First-principles data

formula, space group, system, method, remark, magnesium-25 quadrupole coupling constant eQV_zz/h [MHz], spin-up minus spin-down electron count in the atom's Voronoi cell [electrons]
MgO (magnesia), Fm3̄m, "complex of Li replacing Mg and Sc replacing Mg, charge +1, spin 1/2, about Cs symmetry, nucleus: Mg with 6 O at 2.01 to 2.21 Å, 2.21 Å from the atom with the most spin", DD-PBE0 on HSE06 geometries, "HSE06, which gave the structure, may spread the hole too far", 6.17, 0.005